Calculated properties

HSEsol gives bismuth on the germanium site in LaRh6Ge3As (P-6m2) (1 in 9) a density of electronic states g(E) within roughly 0.4 eV on either side of the Fermi level of 0.271 states/eV per atom.
HSE06 predicts that Ca3MgPd8 (R3m) has a density of electronic states g(E) within roughly 0.4 eV on either side of the Fermi level of 0.394 states/eV per atom.
r2SCAN+SOC predicts that Hf3ZrNb2N6 (P-6m2) has a density of electronic states g(E) within roughly 0.4 eV on either side of the Fermi level of 0.325 states/eV per atom.
mBEEF predicts that hafnium on the tantalum site (site 3 of 3) in Ta3WO6 (R3) (1 in 12) (remark: doubtful: the cells may differ in a second way, such as a distortion that only some of them made, so their differences needn't come from the stated change) has a density of electronic states g(E) within roughly 0.4 eV on either side of the Fermi level of 0.336 states/eV per atom.
HSE06 gives the neutral barium self-interstitial in BaPdP (P-6m2) (24-atom cell) (remark: doubtful) a density of electronic states g(E) within roughly 0.4 eV on either side of the Fermi level of 0.200 states/eV per atom.
vdW-DF3-opt2 gives Sn4Zn4Te5Se3 (Cmm2) a density of electronic states g(E) within roughly 0.4 eV on either side of the Fermi level of 0.132 states/eV per atom.
HSE06 gives a neutral hafnium monovacancy in ScHfPt6 (P4/mmm) (32-atom cell) a density of electronic states g(E) within roughly 0.4 eV on either side of the Fermi level of 0.513 states/eV per atom.
r2SCAN predicts that gold on the aluminum site (next to 6 Al and 6 Co) in Co2Al5 (P6_3/mmc) (1 in 20) (remark: doubtful: the average over energy may be far from the value at the Fermi level itself, and can even change the other way) has a density of electronic states g(E) within roughly 0.4 eV on either side of the Fermi level of 0.337 states/eV per atom.
mBEEF gives Ca4Ag3Ge (R-3m) a density of electronic states g(E) within roughly 0.4 eV on either side of the Fermi level of 0.420 states/eV per atom.
LDA predicts that zirconium on the titanium site in TiB2 (P-3m1) (1 in 18) has a density of electronic states g(E) within roughly 0.4 eV on either side of the Fermi level of 0.138 states/eV per atom.
HSEsol gives a neutral nickel monovacancy (site 3 of 3) in Ni7B3 (P6_3mc) (40-atom cell) a density of electronic states g(E) within roughly 0.4 eV on either side of the Fermi level of 0.328 states/eV per atom.
r2SCAN+SOC gives Ta5Nb (R-3m) a density of electronic states g(E) within roughly 0.4 eV on either side of the Fermi level of 0.960 states/eV per atom and a ΔH_mix from the Fd-3m end members Nb and Ta of -13.11 meV atom⁻¹.
MS0 predicts that Co3In (Pm-3m) has a density of electronic states g(E) within roughly 0.4 eV on either side of the Fermi level of 0.821 states/eV per atom, a spin polarization ratio near the Fermi energy of -63.25 % and a largest atomic spin magnetic moment of 1.483 μ_B.
BEEF-vdW gives the neutral oxygen self-interstitial in LiVO2 (I4_1/amd) (32-atom cell) a density of electronic states g(E) within roughly 0.4 eV on either side of the Fermi level of 0.406 states/eV per atom, a net spin magnetic moment per cell of 0.007 μ_B and a largest atomic spin magnetic moment of 1.618 μ_B.
HSE12s predicts that platinum on the copper site in CaCu2Si (P6_3/mmc) (1 in 16) has a density of electronic states g(E) within roughly 0.4 eV on either side of the Fermi level of 0.274 states/eV per atom.
r2SCAN predicts that bromine on the selenium site (site 1 of 3) in La8As3Se5 (R-3m) (1 in 10) has a density of electronic states g(E) within roughly 0.4 eV on either side of the Fermi level of 0.491 states/eV per atom.
HSE06 predicts that Ti3Ni2Al (P4/mmm) has a density of electronic states g(E) within roughly 0.4 eV on either side of the Fermi level of 0.703 states/eV per atom.
r2SCAN predicts that Hf4BN3 (Pm-3m) has a density of electronic states g(E) within roughly 0.4 eV on either side of the Fermi level of 0.261 states/eV per atom.
SCAN+rVV10 predicts that PdV2S2Se4 (C2/m) has a density of electronic states g(E) within roughly 0.4 eV on either side of the Fermi level of 0.268 states/eV per atom.
rev-vdW-DF2 gives Mg4NiCu (P4/mcc) a density of electronic states g(E) within roughly 0.4 eV on either side of the Fermi level of 0.380 states/eV per atom.
BEEF-vdW gives neutral palladium on the aluminum site in PdNi3Ga3Al (R3) (32-atom cell) a density of electronic states g(E) within roughly 0.4 eV on either side of the Fermi level of 0.450 states/eV per atom.
optB88-vdW gives ZrTiSn (P31m) a density of electronic states g(E) within roughly 0.4 eV on either side of the Fermi level of 0.844 states/eV per atom.
r2SCAN+rVV10 gives a neutral zirconium monovacancy (site 1 of 2) in Zr3TiTe8 (C2/m) (24-atom cell) a density of electronic states g(E) within roughly 0.4 eV on either side of the Fermi level of 0.488 states/eV per atom.
PBEsol gives tin on the indium site in ScZr9In2 (P4/mmm) (1 in 4) a density of electronic states g(E) within roughly 0.4 eV on either side of the Fermi level of 1.143 states/eV per atom.
LDA predicts that mercury on the gallium site in Mg3Ru3Ga2B (P31m) (1 in 6) has a density of electronic states g(E) within roughly 0.4 eV on either side of the Fermi level of 0.614 states/eV per atom.
mBEEF predicts that lead on the aluminum site in Pd3Ag2Al (C2/m) (1 in 6) has a density of electronic states g(E) within roughly 0.4 eV on either side of the Fermi level of 0.272 states/eV per atom.
r2SCAN+SOC predicts that neutral barium on the calcium site in BaSr4Ca4 (I4/mmm) (27-atom cell) has a density of electronic states g(E) within roughly 0.4 eV on either side of the Fermi level of 1.237 states/eV per atom.
r2SCAN+rVV10+SOC predicts that Au12Ge (Im-3) (remark: doubtful) has a density of electronic states g(E) within roughly 0.4 eV on either side of the Fermi level of 0.358 states/eV per atom.
r2SCAN gives cadmium on the scandium site in Sc3TiN4 (Pm-3m) (16.7% Cd) a density of electronic states g(E) within roughly 0.4 eV on either side of the Fermi level of 0.169 states/eV per atom.
PBEsol gives a neutral boron monovacancy in ScRh2NiB (P4/mmm) (30-atom cell) a density of electronic states g(E) within roughly 0.4 eV on either side of the Fermi level of 0.610 states/eV per atom.
MS-PBEl gives the neutral hafnium self-interstitial in Hf5Pt3 (P6_3/mcm) (32-atom cell) a density of electronic states g(E) within roughly 0.4 eV on either side of the Fermi level of 0.892 states/eV per atom.
r2SCAN+D3(BJ)-ATM+SOC predicts that a neutral strontium monovacancy (next to 4 Cu and 10 Sn) in Sr3Cu2Sn7 (P2/m) (24-atom cell) has a density of electronic states g(E) within roughly 0.4 eV on either side of the Fermi level of 0.409 states/eV per atom.